Crystal; Method; Rms displacement along one axis at 298 K (Cs) [Å]; Rms displacement along one axis at 298 K (Pt) [Å]; Rms displacement along one axis at 298 K (I) [Å]
vacancy-ordered double perovskite Cs2PtI6; r2SCAN+rVV10; 0.173; 0.124; 0.164